Computed values

We ran rev-vdW-DF2 on Ir(CO)_ads on iridium (100) and found that its shortest iridium-iridium bond from adsorbate to surface is 2.59 Å, its Ir-C bond length of the adsorbed species is 1.86 Å and its C-O bond length of the adsorbed species is 1.16 Å.